Calculated properties

Compound  Symmetry  System  Theory  Remark  Result
C(100)-(2×1):F diamond, singly F-terminated dimer atoms  -  etch step (*C)2CF2 + H(g) → (*C)CHF2 + *C• (H• breaking the C-C back bond; once the site has reacted with 1 F2), surface unit cell of 1.01 nm²  HSE06-D3(BJ)//r2SCAN+rVV10  this method missed its lab check on barriers; semilocal DFT tends to lower or remove radicals' barriers  activation barrier relative to the adsorbed state 1.65 eV; TS energy relative to separated reactants 1.64 eV; reverse reaction barrier 3.79 eV; overall energy barrier (largest energy rise from any state to any later state) 1.65 eV
Cu_3 supported on CH<sub>3</sub>-passivated Si(111), every top-layer Si atom capped by a single CH<sub>3</sub>  -  most stable structure located, not reacted with the substrate  r2SCAN+rVV10  this method missed its lab check; may include a change of the surface itself; an atom lies within the surface; the lowest form lies wholly beneath the top layer; a much lower form may have been missed; rests on an intact structure that is metastable against reacting with the surface; the flat form may be barely stable, or a saddle; the flat form isn't level  energy per atom above the bulk-metal reference 1.78 eV; binding energy per atom relative to free atoms (positive = bound) 2.36 eV
W(110)/a-Al<sub>2</sub>O<sub>3</sub>/W(110) stack with 6.2 extra O atoms per nm²  -  O atom (bonded to 1 Al at 1.84 Å and 3 W at 2.10 to 2.21 Å; 3.3 Å from the defect's centre; 1.3 Å outside the electrode's outer plane) at an O vacancy (1.4 Å outside the electrode's outer plane) in a stack  r2SCAN ΔSCF  atoms' shifts narrowly missed their lab check; one small model of the interface; the stack has a lower, rebuilt form; the shift's zero is unsure by a few tenths of an eV  O 1s core-level shift relative to the mean binding energy 3 to 5.5 Å from the metal in defect-free amorphous Al<sub>2</sub>O<sub>3</sub> -0.63 eV
the aqueous cleavage of the Si-O bond of Si(OH)3-OH by water (helped by H3PO4)  -  3 further explicit waters, etchant at 1 mol/L, a second alternative to the lowest path found, associative path  r2SCAN-D4/SMD//B3LYP-D4  this method missed its lab check  free energy of activation ΔG<sub>act</sub> (25 °C, max. rise from reactants or any prior minimum) 68.1 kJ mol⁻¹
a free-standing (112) film of 8 cation layers cut from tetragonal (P42/nmc) Hf0.5Zr0.5O2  -  indexed on a 3.6 × 3.6 × 5.2 Å cell, Hf and Zr in alternate planes, with 1 × (O replaced by 2 F) on each face per 37 Å² cell  HSE06 on r2SCAN+rVV10 geometries  not checked against measurements; it may have no barrier to the lower form; only metastable; the k-mesh can miss a band edge  EA (bulk band edge, higher-vacuum-level surface) 3.96 eV; electron affinity measured from the bulk E<sub>C</sub> to the lower of the two surface vacuum levels 3.72 eV
NbN  P-6m2, no. 187  Y diffusion by exchange with a vacancy, substitutional on the Nb site, paired with V_Nb  RPBE on r2SCAN geometries  not checked against measurements; activation energies built on it missed their lab check  migration barrier within the (001) plane 2.94 eV; upper bound on the migration barrier for three-dimensional diffusion 3.18 eV; E<sub>saddle</sub>,max (solute hops) − E<sub>min</sub> (solute–vacancy pair) 1.54 eV
Si(001)-(2×1):H  -  reaction GeH3SiH3(g) + H* → SiH3* + GeH4(g) (exchange with a surface group; the molecule's Si atom gives one of its own H atoms to the leaving group, and takes the surface's) at a surface Ge atom next to Si, 2.36 nm² surface cell  rev-vdW-DF2//r2SCAN+rVV10  not checked against measurements  reactant adsorption energy (negative if bound) -0.38 eV; reaction energy from separated reactants to separated products -0.31 eV; E(adsorbed products before desorption) − E(separated reactants) -0.46 eV; E<sub>des</sub> of the gas-phase product 0.15 eV
InP  -  complex formed by an interstitial H atom and Si replacing In (H<sub>i</sub>–Si<sub>In</sub>), charge +1, spin 1/2, about C3v symmetry, nucleus: H with 1 P at 1.58 Å and 1 Si at 1.75 Å, part of the defect, 1.58 Å from the atom with the most spin  DD-PBE0 on HSE06 geometries  this charge is never the stable one  A<sub>iso</sub>(¹H) -63.1 MHz; ¹H dipolar hyperfine coupling T (A∥ = a<sub>iso</sub> + 2T) 24.9 MHz; net spin within the atom's Voronoi cell 0.147 electrons
dissociation of adsorbed Al(CH<sub>3</sub>)<sub>2</sub>Cl into adsorbed Al(CH<sub>3</sub>)Cl and CH<sub>3</sub> on the Al/Rh-terminated RhAl(110) surface bearing 5.9 Cl atoms per nm²  -  1.01 nm² surface supercell  harmonic transition-state theory on r2SCAN+rVV10//rev-vdW-DF2  the same calculation in rev-vdW-DF2 missed its lab check on clean surfaces' barriers; the barrier may be too high, as the path starts above the reactants' lowest state; the layer rearranges into a higher form than its reference, and a lower one may exist; may be too fast, as any rise to the separated fragments isn't counted  log10 of the reactive sticking coefficient at 300 °C, neglecting site blocking by the layer -0.7
gaseous CH2FCHF2  -  name: 1,1,2-trifluoroethane  binary-encounter-Bethe (BEB) theory on G0W0 levels//ωB97X-D3(BJ)  not checked against measurements  Maxwellian EII rate coefficient at kT_e = 2 eV 2.6e-17 m³/s; Maxwellian EII rate coefficient at kT_e = 3 eV 4e-16 m³/s; Maxwellian EII rate coefficient at kT_e = 5 eV 4.3e-15 m³/s; Maxwellian EII rate coefficient at kT_e = 10 eV 3.4e-14 m³/s
Sn  I4<sub>1</sub>/amd, no. 141  β-Sn-type lattice sheared on (010) toward [100], with every other stress component relaxed  r2SCAN  -  deformation energy (1.4% strain in shear) 0.5 meV per atom; deformation energy (3.5% strain in shear) 3.2 meV per atom; deformation energy (7% strain in shear) 12.5 meV per atom; deformation energy (10.5% strain in shear) 26.9 meV per atom; deformation energy (12.2% strain in shear) 35.5 meV per atom; deformation energy (14% strain in shear) 44.7 meV per atom
bilayer of H-WSTe (S-W-Te from the bottom) on H-WSTe (Te-W-S from the bottom) with its upper layer shifted 5/12 of the cell's long diagonal from AbA AcA stacking  -  sites lettered from the bottom, anions in capitals, AbA BaB is at 1/3  r2SCAN+rVV10  not checked against measurements  ΔE relative to AbA BaB stacking 8.09 meV per unit cell; interlayer separation measured between the facing planes of atoms 3.136 Å
La<sub>2</sub>Hf<sub>2</sub>O<sub>7</sub> in non-crystalline form  -  reaction Hf-O + H2 → Hf-H + H-O of one molecule with one Hf-O bond, at one 1.98 Å bond of the attacked HfO6 unit, selected for low transition-state energy, the leaving O bound to 1 Hf and 2 La at 106° and 128° from the bond  r2SCAN on r2SCAN+rVV10 geometries  not checked against measurements; a learned potential made the glass; the search is unsure in glasses with a metal; the energy may include a settling of the glass  pre-reactive complex energy relative to the separated reactants (free molecule and empty glass) 0.34 eV
the reaction SiH3SiH2SiH2* → SiH2SiH2* + SiH3* on Si-terminated HfSi(210) (axes b < c < a)  -  -  RPBE//rev-vdW-DF2  an adsorbate has partly split; no saddle was found on the path  energy of the highest point on the proposed path relative to the adsorbed reactant 0.47 eV
the reaction MoH2Cp2* → MoH2(cyclo[CCHCHCHCH])(Cp)* + H* on Mo/Si-terminated tetragonal MoSi2(110)  -  -  r2SCAN+rVV10//rev-vdW-DF2  this method puts whole depositions too far uphill; an adsorbate's ring lies on the surface, and has nearly left its metal  ΔE of reaction with adsorbates at infinite separation -0.79 eV
polar orthorhombic (Pca21) HfO2 with S on 6.25% of the anion sites  -  stress-free, Hf32O60S4 cell, uniform polarization reversal through the tetragonal structure  r2SCAN+rVV10  the tetragonal structure is distorted  transition-state cell volume normalised by the number of cation sites 35.28 Å^3; theoretical electronic band gap (at the transition state) 2.86 eV
m-HfO<sub>2</sub>  -  complex formed by an interstitial N atom and Sn replacing Hf (N<sub>i</sub>–Sn<sub>Hf</sub>), charge 0, spin 1/2, about C1 symmetry, nucleus: O with 4 Hf at 2.13 to 2.28 Å, 3.59 Å from the atom with the most spin  HSE06  -  ¹⁷O HFC principal value A<sub>ii</sub> (lowest in magnitude) -2.90 MHz; oxygen-17 hyperfine interaction tensor eigenvalue with the middle absolute value -2.96 MHz; ¹⁷O principal hyperfine coupling constant (largest in magnitude) -7.25 MHz; core spin-polarisation contribution to A<sub>iso</sub>(¹⁷O) 0.92 MHz
pre-reactive complex for the protonolysis reaction Ti(CH<sub>3</sub>O)<sub>2</sub>F<sub>2</sub> + CH<sub>3</sub>OH → Ti(CH<sub>3</sub>O)<sub>3</sub>F + HF in the gas phase  -  singlet spin state  ωB97X-D3(BJ)  -  r_H–F (bond formed during the reaction) 2.45 Å; Mayer bond order of the new H–F bond made by the reaction 0.00
α-cristobalite SiO2(101) with 4.9 single silanols per nm²  -  O atom (in C2H7O3Si; bonded to 2 O) of the adsorbed product of the step O-SiHMe2* + O3 → O-SiMe2(OOOH)* (earlier: SiH2Me2 binds at O-H and loses H as H2), coverage 0.61 per nm²  HSE06 ΔSCF on r2SCAN+rVV10 geometries  its lab check passed, but had no case like this; the product may have lower forms; less sure, as electrons probably drifted into a level that the hole pulls down  binding energy E<sub>b</sub> of the oxygen 1s level with respect to the vacuum level of the surface without adsorbates (calibrated to one measured line) 540.84 eV; O 1s binding energy shift relative to the substrate peak 2.89 eV
SiO<sub>2</sub>/Si<sub>3</sub>N<sub>4</sub> interface  -  O vacancy (charge +2; 5.1 Å into the amorphous SiO2 from the interface; nearest its centre are O at 2.2 Å, O at 2.4 Å and Si at 2.5 Å) in a stack  PBEsol on HSE06 geometries  atoms' shifts narrowly missed their lab check; one small model of the interface  initial-state O 1s core-electron binding energy shift (ΔCEBE) induced by the defect on one atom lying 3.1 Å from its centre, the lower in value of 2 classes at that radius 1.15 eV; defect-induced O 1s BE shift without final-state effects (one atom 3.1 Å from the defect center, higher signed value of the 2 site types there) 1.69 eV; defect-induced initial-state O 1s core-level shift for one atom 3.2 Å from the defect center 0.98 eV; defect-induced initial-state Si 2p core-level shift for one atom 3.4 Å from the defect center 1.32 eV; defect-induced initial-state Si 2p core-level shift for one atom 3.5 Å from the defect center 1.40 eV; defect-induced initial-state O 1s core-level shift for one atom 3.6 Å from the defect center 0.90 eV
AlV<sub>2</sub>C  P6<sub>3</sub>/mmc, no. 194  diffusion of interstitial B, at the highest-energy saddle point for 3D diffusion, B coordinated by 2 C and 2 V  r2SCAN  rough, from a coarse k-mesh  defect relaxation volume 9.5 Å^3
layered hexagonal phase of AlN containing indium at 16.7% and lanthanum at 16.7% of the cation sites, constrained to stay flat  -  stress-free, Al<sub>32</sub>In<sub>8</sub>La<sub>8</sub>N<sub>48</sub> SQS supercell, one configuration  HSE06 on r2SCAN+rVV10 geometries  not checked against measurements  valence band offset relative to the wurtzite phase (anion-aligned) 0.26 eV; conduction-band offset relative to the wurtzite phase, aligned at the anions -0.10 eV
initially bare cubic TaN(100), after adsorbing 2.6 H per nm²  -  0.77 nm² cell  r2SCAN+rVV10  from a provisional projection; r2SCAN+rVV10's magnetism here may be an artefact; the starting surface has a lower form  mean ICOHP for H-Ta pairs where the added H binds to 1 Ta -4.03 eV; ICOBI-derived mean bond order of H–Ta bonds formed by added H having 1 Ta in the first coordination shell 0.74
ZnO (zinc oxide)  -  Tc-on-Zn substitution, charge +1, spin 2, about Cs symmetry, nucleus: Zn with 4 O at 1.95 to 2.01 Å, 3.06 Å from the atom with the most spin  r2SCAN on HSE06 geometries  the isotropic part lacks core polarization  isotropic hyperfine coupling constant of ⁶⁷Zn 4.39 MHz; ⁶⁷Zn anisotropic hyperfine constant b (A∥ = a + 2b) 0.12 MHz
amorphous In-Ga-Zn oxide (In:Ga:Zn = 3:1:1)  -  In atom (bonded to 6 O at 2.13 to 2.24 Å), defect-free, quenched sample 8  LAK on r2SCAN geometries  such values missed their lab check, which had only other elements; a learned potential made the glass  ¹¹⁵In NQCC (C_Q) 156 MHz
amorphous Ga-Zn mixed oxide with a molar Ga-to-Zn ratio of 1:5  -  Zn atom (bonded to 5 O; 3.58 Å from the defect) at an O vacancy (charge 0; the missing O was bonded to 4 Zn; nearest metals Zn at 1.6 Å, Zn at 1.7 Å, Zn at 1.9 Å, Zn at 2.4 Å and Zn at 3.1 Å)  r2SCAN  such values missed their lab check; a learned potential made the glass  C_Q (e²qQ/h) of ⁶⁷Zn 13.9 MHz; EFG asymmetry parameter η 0.23
4H-SiC  -  complex formed by an interstitial H atom and Ti replacing Si (H<sub>i</sub>–Ti<sub>Si</sub>), 4H polytype, charge 0, spin 1/2, on the quasi-cubic site of Si, about Cs symmetry, nucleus: C with 3 Si at 1.83 to 1.85 Å and 1 Ti at 1.98 Å, 1.98 Å from the atom with the most spin, mean of 2 alike  HSE06  this charge is never the stable one  smallest-magnitude principal value of the ¹³C hyperfine tensor -7.50 MHz; ¹³C hyperfine tensor eigenvalue with the second-largest absolute value -8.42 MHz; ¹³C hyperfine tensor eigenvalue with the largest absolute value -10.1 MHz; core spin-polarisation contribution to the ¹³C Fermi contact term 1.77 MHz
ordered Mg<sub>0.5</sub>Zn<sub>0.5</sub>Se  P-4m2, no. 115  Mo replacing Zn (Mo<sub>Zn</sub>), ordered alloy, chemical potentials referenced to the elemental phases  rev-vdW-DF2 with HSE06 band edges  not checked against measurements  formation energy with the Fermi level at midgap 3.44 eV; stable charge state q at midgap E<sub>F</sub> 1 e
As-doped Si<sub>3</sub>Ge (P-4m2, 1.04% of Si sites substituted, 3.8×10²⁰ cm⁻³)  -  chemically ordered alloy, neutral supercell dopants, site coordinated by 2 Si + 2 Ge, host r2SCAN lattice constants, mm2 site symmetry, SOC neglected  TASK on r2SCAN geometries  the same calculation in HSE06 missed its lab check; another form is close in energy, and other methods may prefer it  electron optical mass (pristine host, rigid-band model, same carrier concentration) 0.433 m₀; rigid-band unscreened plasma energy of the pristine host at equal electron density 1.10 eV
the reaction H2O2* → 2 OH* on Ir(111) precovered with 7.8 CO per nm²  -  1.03 nm² cell  optB88-vdW//rev-vdW-DF2  not checked against measurements  ΔE of reaction with adsorbates at infinite separation -2.16 eV
C_3≡C• centre near the SiO<sub>2</sub>/diamond(111) interface  -  0.9 Å into the diamond from interface 1  HSE06  one site in one model; one charge is only metastable; this method failed its lab check on Si and SiC  transition level above valence band of diamond (+1/0) -0.05 eV; transition level below conduction band of diamond (+1/0) 5.35 eV; (+1/0) charge transition level above the VBM of amorphous SiO<sub>2</sub> 3.60 eV; E<sub>C</sub> − E<sub>t</sub> (+1/0, a-SiO<sub>2</sub>) 3.87 eV
bare monoclinic WO3(001)  -  etch step ClF3(g) → ClF (on 1 O) + 2 F (each on 1 W) (ClF3 breaking its Cl-F bond), 1.08 nm² cell  r2SCAN+rVV10  the saddle covers only part of the step; the saddle may be that of another motion  ΔZPE of activation from the adsorbed state -0.04 eV; zero-point energy correction to the transition-state energy, relative to the separated reactants 0.00 eV